DFT results

formula & symmetry & system & theory & remark & result \\
\hline
ordered Hf$_{0.5}$Zr$_{0.5}$O$_2$ & Pc & $\mathrm{Cr_{i}}$ diffusion, an ordered alloy, path: the lowest for long-range travel along one line, charge +3 & DFT (r2SCAN) & a rival form or path lies close; the supercell may bias an open shell's anisotropy; not checked against measurements & biaxial strain sensitivity of the activation energy for migration, (001) plane, tension positive 81 meV/%; change in migration barrier per unit tensile strain, uniaxial stress along [100] 57 meV/% \\
m-HfO$_2$ & - & $\mathrm{Ag_{i}}$ diffusion, path: the lowest for long-range travel within one plane, charge +2 & DFT (PBEsol) & a rival form or path lies close; the supercell may bias an open shell's anisotropy; not checked against measurements & biaxial strain sensitivity of the activation energy for migration, (001) plane, tension positive -186 meV/%; change in migration barrier per unit tensile strain, uniaxial stress along [100] -13 meV/% \\
rutile GeO2 & P42/mnm & Mn migration by the interstitial mechanism, path: the lowest for long-range travel along one line, charge +3 & hybrid DFT (HSE06) & the supercell may bias an open shell's anisotropy; not checked against measurements & biaxial strain sensitivity of the activation energy for migration, (001) plane, tension positive -65 meV/%; change in migration barrier per unit tensile strain, uniaxial stress along [100] -18 meV/% \\
rutile SnO2 & P42/mnm & Co migration by the interstitial mechanism, path: the lowest for long-range travel along one line, charge +2 & hybrid DFT (HSE06) & the supercell may bias an open shell's anisotropy; not checked against measurements & biaxial strain sensitivity of the activation energy for migration, (001) plane, tension positive -20 meV/%; change in migration barrier per unit tensile strain, uniaxial stress along [100] -4 meV/% \\
m-ZrO$_2$ & - & $\mathrm{Cr_{i}}$ diffusion, path: the lowest for long-range travel along one line, charge +3 & hybrid DFT (HSE06) & a rival form or path lies close; the supercell may bias an open shell's anisotropy; not checked against measurements & biaxial strain sensitivity of the activation energy for migration, (001) plane, tension positive -68 meV/%; change in migration barrier per unit tensile strain, uniaxial stress along [100] 49 meV/% \\
ZnO & - & vacancy-assisted diffusion of substitutional copper on zinc sites, path: the lowest for long-range travel within one plane, charge -2 & DFT (r2SCAN) & a rival form or path lies close; the supercell may bias an open shell's anisotropy; not checked against measurements & biaxial strain sensitivity of the activation energy for migration, (001) plane, tension positive 86 meV/%; minimum strain derivative of the migration barrier over orientations, uniaxial stress along [100] (tensile strain positive) -23 meV/%; largest (most positive) strain coefficient of the migration energy among orientations, under uniaxial tension along [100] 94 meV/% \\
4H-SiC & - & vacancy-assisted diffusion of substitutional nitrogen on silicon sites, path: the lowest for long-range travel within one plane, charge -2 & DD-r2SCAN & the supercell may bias an open shell's anisotropy; not checked against measurements & biaxial strain sensitivity of the activation energy for migration, (001) plane, tension positive 34 meV/%; minimum strain derivative of the migration barrier over orientations, uniaxial stress along [100] (tensile strain positive) -87 meV/%; largest (most positive) strain coefficient of the migration energy among orientations, under uniaxial tension along [100] 141 meV/% \\
alpha-quartz SiO$_2$ & - & $\mathrm{Cr_{i}}$ diffusion, path: the lowest for long-range travel along one line, charge 0 & DFT (r2SCAN) & a rival form or path lies close; the supercell may bias an open shell's anisotropy; not checked against measurements & biaxial strain sensitivity of the activation energy for migration, (001) plane, tension positive -21 meV/%; minimum strain derivative of the migration barrier over orientations, uniaxial stress along [100] (tensile strain positive) -14 meV/%; largest (most positive) strain coefficient of the migration energy among orientations, under uniaxial tension along [100] -1 meV/% \\
monoclinic Ga$_2$O$_3$ & - & $\mathrm{Cu_{i}}$ diffusion, path: the lowest for long-range travel along one line, charge +2 & DFT (r2SCAN) & a rival form or path lies close; the supercell may bias an open shell's anisotropy; not checked against measurements & biaxial strain sensitivity of the activation energy for migration, (001) plane, tension positive -92 meV/%; change in migration barrier per unit tensile strain, uniaxial stress along [100] -28 meV/% \\
wurtzite BeO & P63mc & Cu migration by the vacancy mechanism, path: the lowest for long-range travel within one plane, on Be's site, paired with a vacancy of Be, charge -2 & DFT (r2SCAN) & a rival form or path lies close; the supercell may bias an open shell's anisotropy; not checked against measurements & biaxial strain sensitivity of the activation energy for migration, (001) plane, tension positive -69 meV/%; minimum strain derivative of the migration barrier over orientations, uniaxial stress along [100] (tensile strain positive) -86 meV/%; largest (most positive) strain coefficient of the migration energy among orientations, under uniaxial tension along [100] 48 meV/% \\
Si$_2$N$_2$O & Cmc2$_1$ & $\mathrm{Ru_{i}}$ diffusion, path: the lowest for long-range travel along one line, charge +1 & DFT (r2SCAN) & a rival form or path lies close; the supercell may bias an open shell's anisotropy; not checked against measurements & biaxial strain sensitivity of the activation energy for migration, (001) plane, tension positive -107 meV/%; change in migration barrier per unit tensile strain, uniaxial stress along [100] -2 meV/% \\
rhombohedral AlLaO$_3$ & R$\bar{3}$c & $\mathrm{Cu_{i}}$ diffusion, path: the lowest for long-range travel, charge +2 & DFT (PBEsol) & rough, as the host's stress is far from linear; the supercell may bias an open shell's anisotropy; depends on the cell's size; not checked against measurements & biaxial strain sensitivity of the activation energy for migration, (001) plane, tension positive -236 meV/%; minimum strain derivative of the migration barrier over orientations, uniaxial stress along [100] (tensile strain positive) -361 meV/%; largest (most positive) strain coefficient of the migration energy among orientations, under uniaxial tension along [100] 135 meV/% \\
MgO & - & $\mathrm{N_{i}}$ diffusion, path: the lowest for long-range travel, charge +1 & DFT (r2SCAN) & the supercell may bias an open shell's anisotropy; not checked against measurements & dE_m/dε for in-plane biaxial strain, (001) plane (ε > 0 in tension, min. over orientations) -109 meV/%; highest slope of migration energy vs. tensile biaxial strain in the (001) plane among hop orientations 54 meV/%; minimum strain derivative of the migration barrier over orientations, uniaxial stress along [110] (tensile strain positive) -111 meV/%; largest (most positive) strain coefficient of the migration energy among orientations, under uniaxial tension along [110] 26 meV/% \\
AlN & - & vacancy-assisted diffusion of substitutional iron on aluminum sites, path: the lowest for long-range travel within one plane, charge -3 & hybrid DFT (HSE06) & a rival form or path lies close; the supercell may bias an open shell's anisotropy; not checked against measurements & biaxial strain sensitivity of the activation energy for migration, (001) plane, tension positive 165 meV/%; minimum strain derivative of the migration barrier over orientations, uniaxial stress along [100] (tensile strain positive) 7 meV/%; largest (most positive) strain coefficient of the migration energy among orientations, under uniaxial tension along [100] 161 meV/% \\
GaN & - & $\mathrm{Ti_{i}}$ diffusion, path: the lowest for long-range travel within one plane, charge +2 & hybrid DFT (HSE06) & a change of spin could lower the barrier; the supercell may bias an open shell's anisotropy; not checked against measurements & biaxial strain sensitivity of the activation energy for migration, (001) plane, tension positive -80 meV/%; minimum strain derivative of the migration barrier over orientations, uniaxial stress along [100] (tensile strain positive) -94 meV/%; largest (most positive) strain coefficient of the migration energy among orientations, under uniaxial tension along [100] 50 meV/% \\
InGaZnO4 & P2/m & Ag migration by the interstitial mechanism, with its cations ordered, path: the lowest for long-range travel along one line, charge +1 & DFT (r2SCAN) & a rival form or path lies close; not checked against measurements & biaxial strain sensitivity of the activation energy for migration, (001) plane, tension positive -120 meV/%; change in migration barrier per unit tensile strain, uniaxial stress along [100] -91 meV/% \\
HfSiO$_4$ & I4$_1$/amd & $\mathrm{Cu_{i}}$ diffusion, path: the lowest for long-range travel along one line, charge +2 & DFT (PBEsol) & the supercell may bias an open shell's anisotropy; not checked against measurements & biaxial strain sensitivity of the activation energy for migration, (001) plane, tension positive -21 meV/%; change in migration barrier per unit tensile strain, uniaxial stress along [100] -10 meV/% \\
alpha-Al$_2$O$_3$ & R$\bar{3}$c & $\mathrm{Co_{i}}$ diffusion, path: the lowest for long-range travel within one plane, charge +1 & DFT (PBEsol) & the supercell may bias an open shell's anisotropy; not checked against measurements & biaxial strain sensitivity of the activation energy for migration, (001) plane, tension positive -92 meV/%; minimum strain derivative of the migration barrier over orientations, uniaxial stress along [100] (tensile strain positive) -87 meV/%; largest (most positive) strain coefficient of the migration energy among orientations, under uniaxial tension along [100] 4 meV/% \\
β-Si$_3$N$_4$ & P6$_3$/m & $\mathrm{Hf_{i}}$ diffusion, path: the lowest for long-range travel along one line, charge +2 & hybrid DFT (HSE06) & the supercell may bias an open shell's anisotropy; not checked against measurements & biaxial strain sensitivity of the activation energy for migration, (001) plane, tension positive -57 meV/%; minimum strain derivative of the migration barrier over orientations, uniaxial stress along [100] (tensile strain positive) -80 meV/%; largest (most positive) strain coefficient of the migration energy among orientations, under uniaxial tension along [100] 37 meV/% \\